Simulation summary

trigonal Ge2InSbTe5 in P3m1, I_{Te} (site 3 of 5), 1 out of 20 / r2SCAN+rVV10 / electronic density of states near the Fermi level (within about 0.4 eV): 0.281 states/eV per atom
AlB2-type HfB2 in P6/mmm / rev-vdW-DF2 / electronic density of states near the Fermi level (within about 0.4 eV): 0.090 states/eV per atom
TiNbO4 in Imm2, N substituting for O (next to 2 Nb and 1 Ti), 25% N / AM05 / electronic density of states near the Fermi level (within about 0.4 eV): 0.000 states/eV per atom
TiNbSiGe in Cm / r2SCAN meta-GGA / electronic density of states near the Fermi level (within about 0.4 eV): 0.437 states/eV per atom
rhombohedral SnMgSb2 in R3m / MS2 / electronic density of states near the Fermi level (within about 0.4 eV): 0.171 states/eV per atom
NbWS3Se in P3m1, neutral H interstitial, 24-atom cell / r2SCAN meta-GGA / electronic density of states near the Fermi level (within about 0.4 eV): 0.277 states/eV per atom
cubic NbO in Pm-3m, Sb_{Nb}, 1 out of 12 / DFT (PBEsol) / electronic density of states near the Fermi level (within about 0.4 eV): 0.375 states/eV per atom
rhombohedral Cu3Co2 in R-3m / DFT (PBE) / electronic density of states near the Fermi level (within about 0.4 eV): 0.858 states/eV per atom / electron spin polarization in an energy window around EF: -59.76 % / maximum spin magnetic moment on a single atom: 1.664 Bohr magnetons
monoclinic Si3CGe2 in Cm, N_{C} (site 2 of 2), 1 out of 6 / GFN1-xTB (tight binding) / electronic density of states near the Fermi level (within about 0.4 eV): 0.131 states/eV per atom
monoclinic HfTiCN in Pm, Cl_{C} (site 3 of 4), doped with 25% chlorine / optB88-vdW / electronic density of states near the Fermi level (within about 0.4 eV): 0.378 states/eV per atom
trigonal W2C in P-31m, V_{W}^{0}, 27 atoms/cell / DFT (PBEsol) / electronic density of states near the Fermi level (within about 0.4 eV): 0.473 states/eV per atom
triclinic VWSi4 in P-1 / DFT (PBEsol) / electronic density of states near the Fermi level (within about 0.4 eV): 0.317 states/eV per atom
orthorhombic In2Ag9Au in Cmmm / WC / electronic density of states near the Fermi level (within about 0.4 eV): 0.295 states/eV per atom
monoclinic NbTi3B4 in Pm, ε_biaxial = -2.4%, strain plane (010) in the ordered-cell basis / AM05 / electronic density of states near the Fermi level (within about 0.4 eV): 0.469 states/eV per atom
hexagonal Co2Pr2I in P63/mmc / DFT (PBE) / electronic density of states near the Fermi level (within about 0.4 eV): 2.699 states/eV per atom / electron spin polarization in an energy window around EF: 75.96 % / maximum spin magnetic moment on a single atom: 2.219 Bohr magnetons
rhombohedral Cu4SrAs2 in R-3m, S_{As}, doped with 25% sulfur / DFT (PBE) / electronic density of states near the Fermi level (within about 0.4 eV): 0.237 states/eV per atom
monoclinic Cu2K2Cl3Br3 in Cm / DFT (PBE) / electronic density of states near the Fermi level (within about 0.4 eV): 0.575 states/eV per atom
hexagonal RhGe in P63mc, (11-20) surface plane, thickness t = 5.6 Å / DFT-LDA / electronic density of states near the Fermi level (within about 0.4 eV): 0.765 states/eV per atom
Ti2WMoAl12 in I4/mmm, neutral Mo-on-Ti antisite, 32-atom cell / revPBE / electronic density of states near the Fermi level (within about 0.4 eV): 0.328 states/eV per atom
orthorhombic SnGe5 in Imm2, As_{Ge} (next to 2 Ge and 2 Sn), +1.6% biaxial strain in the (100) plane (cubic {110}), 20% As substitution / DFT (PBEsol) / electronic density of states near the Fermi level (within about 0.4 eV): 0.392 states/eV per atom
monoclinic CaSb2 in P21/m / optB86b-vdW / electronic density of states near the Fermi level (within about 0.4 eV): 0.292 states/eV per atom
hexagonal CrMo3N4 in P-6m2, O_{N} (next to 6 Mo), 1 out of 16 / DFT (PBE) (remark: doubtful) / electronic density of states near the Fermi level (within about 0.4 eV): 0.587 states/eV per atom
cubic CdAuLi2 in Fm-3m, Au_{Li}^{0}, 32 atoms/cell / r2SCAN meta-GGA / electronic density of states near the Fermi level (within about 0.4 eV): 0.268 states/eV per atom
hexagonal ordered W0.25Mo0.75N in P-6m2 / PW91 / electronic density of states near the Fermi level (within about 0.4 eV): 0.410 states/eV per atom
monoclinic Nb2Ti5N7 in C2/m, V_{N}^{0} (site 4 of 4), 42 atoms/cell / r2SCAN meta-GGA / electronic density of states near the Fermi level (within about 0.4 eV): 0.416 states/eV per atom
TiNbCo4 in F-43m / DFT (PBEsol) / electronic density of states near the Fermi level (within about 0.4 eV): 1.517 states/eV per atom / electron spin polarization in an energy window around EF: -6.98 % / maximum spin magnetic moment on a single atom: 0.262 Bohr magnetons
WC-type TaC, H_{i}^{0}, 36 atoms/cell / r2SCAN+SOC / electronic density of states near the Fermi level (within about 0.4 eV): 0.616 states/eV per atom
rhombohedral PbSi3 in R3m, As_{Si} (next to 3 Pb and 1 Si), doped with 8.33% arsenic / DFT (PBEsol) / electronic density of states near the Fermi level (within about 0.4 eV): 0.234 states/eV per atom
cubic Ir7Sc4Si6 in Im-3m, N_{i}^{0}, 34 atoms/cell / TPSS / electronic density of states near the Fermi level (within about 0.4 eV): 0.394 states/eV per atom
trigonal Sn3Ge5CSi3 in P3m1, Al_{Ge} (site 5 of 5), doped with 20% aluminum / DFT-LDA / electronic density of states near the Fermi level (within about 0.4 eV): 0.173 states/eV per atom
orthorhombic TaNb4C4N in Amm2 / DFT-LDA / electronic density of states near the Fermi level (within about 0.4 eV): 0.682 states/eV per atom
tetragonal AlAg2SrSb in I4mm, Na_{Sr}, 1 out of 5 / DFT-LDA / electronic density of states near the Fermi level (within about 0.4 eV): 0.300 states/eV per atom